DFT results

According to HSE06 hybrid DFT, the As1 Ca2 I1 (112̄0) surface (R3̄m, no. 166) (8.7 Å film) has an E_vac − E_CBM of 2.32 eV.
According to HSEsol+SOC, the H6 Ni1 Sr1 (112̄0) surface (R3̄m, no. 166) (9.3 Å film) has an E_vac − E_CBM of 3.24 eV.
At the GGA-PBEsol level, the O7 Sc2 Zr2 (110) surface (C2/m, no. 12) (5.3 Å film) shows an E_vac − E_CBM of 2.98 eV.
According to GGA-PBEsol, the (001) face of lunar caustic (AgNO₃) (P2₁2₁2, no. 18) (20.4 Å film) has an E_vac − E_CBM of 4.47 eV.
According to HSE06 hybrid DFT, the (110) surface of Ca2Ge3O8 (C2/m) (15.4 Å film) has an E_vac − E_CBM of 3.00 eV.
At the r2SCAN meta-GGA level, the Cd2 S2 Se3 Zn3 (100) surface (Imm2, no. 44) (4.0 Å film) shows an E_vac − E_CBM of 3.39 eV.
At the HSE06 hybrid DFT level, the Cd3 Pb1 Se2 Te2 (010) surface (Amm2, no. 38) (5.0 Å film) shows an E_vac − E_CBM of 3.98 eV.
At the r2SCAN meta-GGA level, the Bi1 Mg1 Rb1 (100) surface (P4/nmm, no. 129) (4.9 Å film) shows an E_vac − E_CBM of 1.74 eV.
According to HSE06 hybrid DFT, the ordered Mg₀.₅Zn₀.₅S (010) surface (Pnma, no. 62) (9.1 Å film) has an E_vac − E_CBM of 3.10 eV.
At the MS-PBEl level, a freestanding sheet of Br1 Cl1 O2 Sc2 (remark: doubtful) shows an E_vac − E_CBM of 3.63 eV.
At the r2SCAN meta-GGA level, a (110) film of RbScO2 (about 10 Å thick (on the ordered crystal's own axes)) shows an E_vac − E_CBM of 1.22 eV.
At the GGA-PBEsol level, a freestanding sheet of H2 S2 Se1 Th2 shows an E_vac − E_CBM of 4.56 eV.
According to HSE06 hybrid DFT, a freestanding sheet of Ac1 F1 I2 has an E_vac − E_CBM of 2.94 eV.
According to r2SCAN meta-GGA, the ordered LaP₀.₅As₀.₅ (112̄0) surface (R3̄m, no. 166) (8.5 Å film) has an E_vac − E_CBM of 3.05 eV.
At the AM05 level, the Au1 K1 S3 (001) surface (C2/c, no. 15) (6.9 Å film) shows an E_vac − E_CBM of 2.70 eV.
At the DFT-LDA level, the (110) surface of K2SnBr4 (C2/m) (8.1 Å film) shows an E_vac − E_CBM of 3.17 eV.
At the r2SCAN meta-GGA level, the Ca1 Cu1 La1 Te3 (010) surface (P2₁/m, no. 11) (8.6 Å film) shows an E_vac − E_CBM of 3.18 eV.
According to SCAN, the As1 La1 S1 Sr1 (112̄0) surface (R3m, no. 160) (4.3 Å film) has an E_vac − E_CBM of 2.13 eV.
At the GGA-PBEsol level, the (110) surface of MgVO3 (Cmcm) (14.0 Å film) shows an E_vac − E_CBM of 3.45 eV.
At the r2SCAN meta-GGA level, the (010) surface of La3NPBi (P21/m) (8.6 Å film) shows an E_vac − E_CBM of 2.23 eV.
According to r2SCAN+SOC, the Ba2 Se3 (010) surface (P1̄, no. 2) (19.6 Å film) has an E_vac − E_CBM of 1.84 eV.
According to GGA-PBEsol, the Ge2 Sc2 Te5 (010) surface (Cm, no. 8) (11.7 Å film) has an E_vac − E_CBM of 3.93 eV.
According to HSE06+D3, a freestanding sheet of Bi1 Sb1 Te3 (Pmn2₁, no. 31) (1 layer) has an E_vac − E_CBM of 4.04 eV.
According to r2SCAN meta-GGA, the Cd1 Hg1 S3 Zn1 (100) surface (P2₁, no. 4) (6.0 Å film) has an E_vac − E_CBM of 3.71 eV.
At the HSE12s level, the (101) surface of LaNbO4 (I41/a) (14.6 Å film) shows an E_vac − E_CBM of 0.92 eV.
According to HSE06 hybrid DFT, a sheet of WO2F2 (Cc) (2 layers) has an E_vac − E_CBM of 6.47 eV.
According to GGA-PBEsol, the (010) surface of Rb2Cd2OSe2 (C2/m) (4.3 Å film) has an E_vac − E_CBM of 1.66 eV.
At the r2SCAN meta-GGA level, the Ag1 Cl3 Mg1 (101̄0) surface (P3̄1m, no. 162) (11.4 Å film) shows an E_vac − E_CBM of 3.95 eV.
According to DFT-LDA, the (010) surface of alpha-Li2IrO3 (C2/m) (8.4 Å film) has an E_vac − E_CBM of 5.24 eV.
According to MS1, the Ag2 Cl3 Na1 (100) surface (I4/mmm, no. 139) (3.9 Å film) has an E_vac − E_CBM of 3.32 eV.
According to r2SCAN+rVV10, the Ca1 F6 Mn1 (100) surface (C2/m, no. 12) (11.7 Å film) has an E_vac − E_CBM of 5.77 eV.
According to HSE06 hybrid DFT, the half-Heusler ThRhSb (110) surface (11.7 Å film) has an E_vac − E_CBM of 3.16 eV.